{"formula": "monoclinic KAsBr4", "sg": "C2/c, no. 15", "xc": "r2SCAN+SOC", "spin-splitting energy ΔE (VB) [meV]": 0.00, "valence-band spin-splitting constant [eV Å]": 0.00, "conduction-band spin splitting [meV]": 0.00, "conduction band spin splitting parameter αc [eV Å]": 0.00}
{"formula": "ThH2S", "sg": "Pmmn", "xc": "r2SCAN+SOC", "spin-splitting energy ΔE (VB) [meV]": 0.00, "valence-band spin-splitting constant [eV Å]": 0.00, "conduction-band spin splitting [meV]": 0.00, "conduction band spin splitting parameter αc [eV Å]": 0.00}
{"formula": "tetragonal NaBaAgSnSe4", "sg": "I-4, no. 82", "xc": "r2SCAN+SOC", "spin-splitting energy ΔE (VB) [meV]": 5, "valence-band spin-splitting constant [eV Å]": 0.16, "conduction-band spin splitting [meV]": 0.00}
{"formula": "triclinic C17H19ClN2Ti", "sg": "P-1, no. 2", "xc": "r2SCAN+SOC", "spin-splitting energy ΔE (VB) [meV]": 0.00, "valence-band spin-splitting constant [eV Å]": 0.00, "conduction-band spin splitting [meV]": 0.00, "conduction band spin splitting parameter αc [eV Å]": 0.00}
{"formula": "C5H5BrN2", "sg": "P21/c", "xc": "r2SCAN+SOC", "spin-splitting energy ΔE (VB) [meV]": 0.00, "valence-band spin-splitting constant [eV Å]": 0.00, "conduction-band spin splitting [meV]": 0.00, "conduction band spin splitting parameter αc [eV Å]": 0.00}
{"formula": "orthorhombic Sr2LaTaN4", "sg": "Pmn2_1, no. 31", "xc": "r2SCAN+SOC", "spin-splitting energy ΔE (VB) [meV]": 6, "valence-band spin-splitting constant [eV Å]": 0.17, "conduction-band spin splitting [meV]": 0.00, "conduction band spin splitting parameter αc [eV Å]": 0.07}
{"formula": "Ba3Y2O5Br2", "sg": "I4/mmm", "xc": "r2SCAN+SOC", "spin-splitting energy ΔE (VB) [meV]": 0.00, "valence-band spin-splitting constant [eV Å]": 0.00, "conduction-band spin splitting [meV]": 0.00, "conduction band spin splitting parameter αc [eV Å]": 0.00}
{"formula": "triclinic Cd4Te3O11(TeO3)", "sg": "P-1, no. 2", "xc": "r2SCAN+SOC", "spin-splitting energy ΔE (VB) [meV]": 0.00, "valence-band spin-splitting constant [eV Å]": 0.00, "conduction-band spin splitting [meV]": 0.00, "conduction band spin splitting parameter αc [eV Å]": 0.00}
{"formula": "hexagonal SrY4Si3O13", "sg": "P6_3, no. 173", "xc": "r2SCAN+SOC", "spin-splitting energy ΔE (VB) [meV]": 0.00, "conduction-band spin splitting [meV]": 1}
{"formula": "strontiohurlbutite (SrBe2(PO4)2)", "xc": "r2SCAN+SOC", "spin-splitting energy ΔE (VB) [meV]": 0.00, "valence-band spin-splitting constant [eV Å]": 0.00, "conduction-band spin splitting [meV]": 0.00, "conduction band spin splitting parameter αc [eV Å]": 0.00}
{"formula": "tetragonal CuGa2AsSe2", "sg": "I-4m2, no. 119", "xc": "r2SCAN+SOC", "spin-splitting energy ΔE (VB) [meV]": 1, "valence-band spin-splitting constant [eV Å]": 0.28, "conduction-band spin splitting [meV]": 1, "conduction band spin splitting parameter αc [eV Å]": 0.36}
{"formula": "orthorhombic La2HfVN5", "sg": "Cmc2_1, no. 36", "xc": "r2SCAN+SOC", "spin-splitting energy ΔE (VB) [meV]": 5, "valence-band spin-splitting constant [eV Å]": 0.13, "conduction-band spin splitting [meV]": 0.00, "conduction band spin splitting parameter αc [eV Å]": 0.10}
{"formula": "CsIrO4", "sg": "C2/c", "xc": "r2SCAN+SOC", "spin-splitting energy ΔE (VB) [meV]": 0.00, "valence-band spin-splitting constant [eV Å]": 0.00, "conduction-band spin splitting [meV]": 0.00, "conduction band spin splitting parameter αc [eV Å]": 0.00}
{"formula": "monoclinic C8H14N4O4S2Zn", "sg": "C2/c, no. 15", "xc": "r2SCAN+SOC", "spin-splitting energy ΔE (VB) [meV]": 0.00, "valence-band spin-splitting constant [eV Å]": 0.00, "conduction-band spin splitting [meV]": 0.00, "conduction band spin splitting parameter αc [eV Å]": 0.00}
{"formula": "rhombohedral RaAl2Sb2O7", "sg": "R32, no. 155", "xc": "r2SCAN+SOC", "spin-splitting energy ΔE (VB) [meV]": 3, "valence-band spin-splitting constant [eV Å]": 0.06, "conduction-band spin splitting [meV]": 8}
{"formula": "YAgOS", "sg": "Pcca", "xc": "r2SCAN+SOC", "spin-splitting energy ΔE (VB) [meV]": 0.00, "valence-band spin-splitting constant [eV Å]": 0.00, "conduction-band spin splitting [meV]": 0.00, "conduction band spin splitting parameter αc [eV Å]": 0.00}
{"formula": "orthorhombic Ca3BiP", "sg": "Pmmn, no. 59", "xc": "r2SCAN+SOC", "spin-splitting energy ΔE (VB) [meV]": 0.00, "valence-band spin-splitting constant [eV Å]": 0.00, "conduction-band spin splitting [meV]": 0.00, "conduction band spin splitting parameter αc [eV Å]": 0.00}
{"formula": "tetragonal AgAlI4", "sg": "I-4, no. 82", "xc": "r2SCAN+SOC", "spin-splitting energy ΔE (VB) [meV]": 0.00, "valence-band spin-splitting constant [eV Å]": 0.06, "conduction-band spin splitting [meV]": 0.00}
{"formula": "RbSbSiS4", "sg": "P21/m", "xc": "r2SCAN+SOC", "spin-splitting energy ΔE (VB) [meV]": 0.00, "valence-band spin-splitting constant [eV Å]": 0.00, "conduction-band spin splitting [meV]": 0.00, "conduction band spin splitting parameter αc [eV Å]": 0.00}
{"formula": "trigonal Pb3Ga3SbSi2O14", "sg": "P321, no. 150", "xc": "r2SCAN+SOC", "spin-splitting energy ΔE (VB) [meV]": 12, "conduction-band spin splitting [meV]": 0.00}
{"formula": "monoclinic CH5N7O3", "sg": "C2/c, no. 15", "xc": "r2SCAN+SOC", "spin-splitting energy ΔE (VB) [meV]": 0.00, "valence-band spin-splitting constant [eV Å]": 0.00, "conduction-band spin splitting [meV]": 0.00, "conduction band spin splitting parameter αc [eV Å]": 0.00}
{"formula": "orthorhombic CsCdAlF6", "sg": "Imma, no. 74", "xc": "r2SCAN+SOC", "spin-splitting energy ΔE (VB) [meV]": 0.00, "valence-band spin-splitting constant [eV Å]": 0.00, "conduction-band spin splitting [meV]": 0.00, "conduction band spin splitting parameter αc [eV Å]": 0.00}
{"formula": "CsLa3CBr6", "sg": "C2/m", "xc": "r2SCAN+SOC", "spin-splitting energy ΔE (VB) [meV]": 0.00, "valence-band spin-splitting constant [eV Å]": 0.00, "conduction-band spin splitting [meV]": 0.00, "conduction band spin splitting parameter αc [eV Å]": 0.00}
{"formula": "cubic KY3F10", "xc": "r2SCAN+SOC", "spin-splitting energy ΔE (VB) [meV]": 0.00, "valence-band spin-splitting constant [eV Å]": 0.00, "conduction-band spin splitting [meV]": 0.00, "conduction band spin splitting parameter αc [eV Å]": 0.00}
{"formula": "monoclinic BaMoO3(SeO3)", "sg": "P2_1/c, no. 14", "xc": "r2SCAN+SOC", "spin-splitting energy ΔE (VB) [meV]": 0.00, "valence-band spin-splitting constant [eV Å]": 0.00, "conduction-band spin splitting [meV]": 0.00, "conduction band spin splitting parameter αc [eV Å]": 0.00}
{"formula": "triclinic C4H6AuClN2", "sg": "P-1, no. 2", "xc": "r2SCAN+SOC", "spin-splitting energy ΔE (VB) [meV]": 0.00, "valence-band spin-splitting constant [eV Å]": 0.00, "conduction-band spin splitting [meV]": 0.00, "conduction band spin splitting parameter αc [eV Å]": 0.00}
{"formula": "orthorhombic AcMg2NbN4", "sg": "Pmn2_1, no. 31", "xc": "r2SCAN+SOC", "spin-splitting energy ΔE (VB) [meV]": 17, "valence-band spin-splitting constant [eV Å]": 0.34, "conduction-band spin splitting [meV]": 3, "conduction band spin splitting parameter αc [eV Å]": 0.18}
{"formula": "trigonal FrLiSnF6", "sg": "P312, no. 149", "xc": "r2SCAN+SOC", "spin-splitting energy ΔE (VB) [meV]": 3, "conduction-band spin splitting [meV]": 0.00}
{"formula": "C13H13FN2O3", "sg": "P-1", "xc": "r2SCAN+SOC", "spin-splitting energy ΔE (VB) [meV]": 0.00, "valence-band spin-splitting constant [eV Å]": 0.00, "conduction-band spin splitting [meV]": 0.00, "conduction band spin splitting parameter αc [eV Å]": 0.00}
{"formula": "Ag2PbSnBr6", "sg": "R-3", "xc": "r2SCAN+SOC", "spin-splitting energy ΔE (VB) [meV]": 0.00, "valence-band spin-splitting constant [eV Å]": 0.00, "conduction-band spin splitting [meV]": 0.00, "conduction band spin splitting parameter αc [eV Å]": 0.00}
{"formula": "monoclinic C11H10O3N2S", "sg": "Cm, no. 8", "xc": "r2SCAN+SOC", "spin-splitting energy ΔE (VB) [meV]": 0.00, "conduction-band spin splitting [meV]": 0.00}
{"formula": "BaSn3Te4", "sg": "Cmmm", "xc": "r2SCAN+SOC", "spin-splitting energy ΔE (VB) [meV]": 0.00, "valence-band spin-splitting constant [eV Å]": 0.00, "split-off gap in the conduction band [eV]": 0.42, "conduction-band spin splitting [meV]": 0.00, "conduction band spin splitting parameter αc [eV Å]": 0.00}